Calculated properties

## gas-phase electron-impact dissociative ionization e + CrH2 → CrH⁺ + H + 2e
r2SCAN-D4//ωB97X-D3(BJ) results
remark: not checked against measurements
thermochemical threshold Eth(0 K): 9.99 eV

## SiOₓ (amorphous, x = 1.75, cell formula Si40O70), reaction Si-Si + H2O → Si-OH + H-Si of one molecule with one Si-Si bond, at one 2.35 Å bond picked for a low product and as typical, with the attacked Si bonded to 3 O and 1 Si, and the leaving Si to 3 O and 1 Si at angles of 102°, 103° and 132° to the bond, in the product
r2SCAN+rVV10 results
remark: the glass is a bond-switching model
atoms-in-molecules (AIM) charge on the Si undergoing attack: 3.25 e
partial charge (Bader) on the leaving Si: 3.13 e
partial charge (Bader) on the molecule's O: -1.47 e
Bader charge on the transferred H atom: -0.66 e

## amorphous SiO2 with 4.1 OH/nm², reaction O-H* + MoO2Cl2 → O-MoO2Cl* + HCl at a full inhibitor layer of 1,3-dimethylimidazol-2-ylidene (bound by IMe + H* → C5H9N2*; 0.7 per nm²), 1.45 nm² periodic slab, gas held at 10 Pa
transition-state theory on HSE06-D3(BJ)//r2SCAN+rVV10 results
remark: not checked against measurements; one patch of a glass that a learned potential made; the slab has a lower form; with estimated vibrations
activation energy of the reaction from the adsorbed state, from the local Arrhenius slope at 400 °C: 1.28 eV
log k (base 10, k in s⁻¹) for the surface reaction from the adsorbed state at 400 °C: 3.7
log10 of the rate constant of the reverse reaction in s⁻¹ at 400 °C: 11.8
log10 of the reaction probability per surface collision at 400 °C: -2.3

## PO adsorbed on NiSi(111) exposing both Ni and Si atoms
rev-vdW-DF2 results
d(O_ads–Si_surf), shortest: 1.70 angstrom
d(P_ads–Si_surf), shortest: 2.31 angstrom
r(O–P) within the adsorbate: 1.69 angstrom

## layered hexagonal (held flat) Al0.83Sc0.17N with compensating vacancies on 4.17% of the cation sites and compensating vacancies on 4.17% of the N sites, stress-free, one quasi-random Al38Sc8N46 cell
r2SCAN+rVV10 results
remark: the same calculation in HSE06 missed its lab check
computed band gap Eg (counting any defect levels): 1.48 eV

## thermal ALD of Al3Ti on Al-terminated Al3Ti(110) from Ti(CH3)2Cp2, then AlCl3, then H2, doses: 10 Pa for 2 s then 100 Pa for 10 s then 100 Pa for 10 s, with 5 s purges
a mean-field microkinetic model on optB88-vdW//rev-vdW-DF2 (worse than guessing on published processes) results
remark: this model missed its lab check; the model has no sink for the precursor's carbon, so any that stays limits growth; saturation is unsure, as dense layers rebuild the surface; no growth of Al3Ti, with solid TiC favoured; that may be false, as this functional puts deposition too far uphill; not yet steady
net growth per cycle of aluminum at a deposition temperature of 200 °C: -0.031 atoms/nm²
net growth per cycle of titanium at a deposition temperature of 200 °C: -0.010 atoms/nm²

## amorphous Al2O3 with 7.2 OH/nm², reaction WF6 → WF5* + F* at a full inhibitor layer of acetic acid (bound by AcOH + OH* → C2H3O2* + H2O; 5.4 per nm²), less one molecule per cell,, 1.11 nm² periodic slab, gas held at 10 Pa
transition-state theory on ωB97M-V//r2SCAN+rVV10 results
remark: not checked against measurements; a higher saddle may lie on the way; a surface atom is drawn up, over an unknown barrier; from a constrained structure, not a true saddle; one patch of a glass that a learned potential made; the reference layer relaxed to a lower form; the slab has a lower form; the top may be a constrained point on the way into the layer; with estimated vibrations
log k (base 10, k in s⁻¹) for the surface reaction from the adsorbed state at 400 °C: -8.4

## Li2La2Si3 [Cmcm], r2SCAN structure, axes a < c < b
HSE06 results
areal ballistic conductance for transport normal to the (001) plane: 0.101 ×10¹⁵ S/m²
areal ballistic conductance for transport normal to the (100) plane: 0.101 ×10¹⁵ S/m²
areal ballistic conductance for transport normal to the (010) plane: 0.0569 ×10¹⁵ S/m²
areal ballistic conductance for transport normal to the (110) plane: 0.100 ×10¹⁵ S/m²
areal ballistic conductance for transport normal to the (101) plane: 0.102 ×10¹⁵ S/m²
areal ballistic conductance for transport normal to the (011) plane: 0.0971 ×10¹⁵ S/m²

## dissociative attachment of a free electron to SeOCl (gas phase, products SeO⁻ and Cl)
r2SCAN-D4//ωB97X-D3(BJ) results
remark: not checked against measurements
thermochemical threshold Eth(0 K): 1.07 eV

## amorphous-phase InGaZnO4, O atom (bonded to 1 In and 2 Ga; 3.30 Å from the defect) at an O vacancy holding one H (charge +1; as H on metal; the missing O was bonded to 3 In and 1 Ga; nearest metals In at 2.2 Å, Ga at 2.3 Å, In at 2.3 Å, In at 2.7 Å and Ga at 3.6 Å)
r²SCAN results
remark: not checked against measurements; a learned potential made the glass; without the cell's charged background, about 0.2 eV higher per unit of positive charge; with the core hole its sign may differ
O 1s binding energy shift without final-state effects, relative to the O average in the defect-free film: 0.04 eV
O 1s binding energy shift in the initial-state approximation, relative to the same atom without the defect: -0.05 eV

## erbium-doped tetragonal ZrO2 (space group P42/nmc) with Er on 6.25% of its cation sites and compensating vacancies on 1.56% of its O sites, film constrained in plane to the (001) net of the polar phase, biaxially strained by +2%, own lowest-energy orientation, alloy modeled by one Zr30Er2O63 SQS
r2SCAN+rVV10 results
remark: this method missed its lab check; the tetragonal cell is distorted, and is tetragonal only on average
εr^S (static, mean): 39.3
out-of-plane static permittivity at fixed strain, fourfold axis in plane: 35.0
smallest principal component of the clamped static dielectric tensor: 18.5
intermediate principal value of the clamped static dielectric tensor: 32.2
maximum principal value of the clamped static dielectric tensor (constant strain): 67.3

## 4H-carborundum, substitutional Mn on the Si site (Mn_Si), 4H polytype, charge -1, spin 2, on the quasi-cubic site of Si, about Cs symmetry, nucleus: Si with 4 C at 1.87 to 1.91 Å, 3.1 Å from the atom with the most spin, mean of 3 alike
r2SCAN on HSE06 geometries results
remark: the isotropic part lacks core polarization
isotropic ²⁹Si hyperfine parameter A_iso: -9.90 MHz
b(²⁹Si) (A∥ = a + 2b): -0.67 MHz